Cs2NaAsBr5Cl (I4mm, tetragonal) / HSE06 / theoretical band gap: 3.3 eV
BiAsTa2O8 (P-1, triclinic) / r2SCAN / density: 7.944 g/cm³ / mean distance to the nearest neighbour: 1.880 Å / lattice constant a: 5.449 Å / lattice constant b: 7.664 Å / lattice constant c: 7.919 Å / mean distance from As to its 6 nearest neighbours: 2.327 Å
In6SbAs5 (Cm) / optB86b-vdW (remark: doubtful: it includes the strain energy of another functional's geometry) / formation energy: 0.0 eV per atom
Cu2CdHfSe2Te2 (Fmm2, orthorhombic) / DD-PBE0 / theoretical smallest direct gap: 1.460 eV
TiCu4 (I4/m, tetragonal) / PET-MAD-S 1.6 (machine-learned potential) (remark: without LO-TO splitting) / highest zone-center phonon: 277 cm⁻¹
BaVN2 (P4/nmm, tetragonal) / HISS / theoretical band gap: 0.0 eV
KMg4Bi3 (P4/mmm, tetragonal) / MGGAC / hole mass (harmonic mean over directions): 0.394 m_e
Y2BiO2 (I4/mmm, tetragonal) / r2SCAN+SOC / volume: 20 Å³ per atom